Calculated properties

Q: What does PBEsol give for a substitutional P impurity at the S site (P_S) in CsCuS (Cmcm, #63) (substituted fraction x = 1/12)?
A: The ΔE_sub is 2.25 eV.

Task: estimate the HSE06 result for the neutral Hf vacancy (V_Hf) in MgCu2-type HfMo2 (24-atom host supercell, Hf-rich regime) (remark: doubtful: it includes the strain energy of another functional's geometry).
Answer: formation energy 6.55 eV

Task: estimate the HSE06 result for the (11-20) surface of KNCO (R3m) (6.2 Å film).
Answer: electron affinity 1.03 eV

Task: estimate the mBEEF result for Cd substituting for Ag (site 1 of 2) in Ba2Ag (P31m) (1 in 9).
Answer: density of states N(E) averaged over approximately E_F ± 0.4 eV 1.159 states/eV per atom

Task: estimate the HSE12 result for the (100) surface of AgCd2GaS4 (I-42m) (8.6 Å film).
Answer: calculated VBM–CBM gap 2.63 eV
Experimentally, AgCd2GaS4 (orthorhombic) has an optical gap of 2.15 eV (300 K, n-type).

Task: estimate the r2SCAN result for the neutral Si vacancy (V_Si) (8-fold site) in Co3Si2 (P-6m2, #187) (30-atom host supercell, Co-rich regime).
Answer: formation energy 2.58 eV

Q: What does PBEsol give for CuCoTiSe4 (Imma, #74)?
A: The volume is 18.6 Å³ per atom.

Q: What does HSEsol give for the (11-20) surface of CoNi3 (P-6m2) (3.7 Å film) (remark: doubtful: it includes the strain energy of another functional's geometry)?
A: The surface formation energy is 2.00 J/m^2.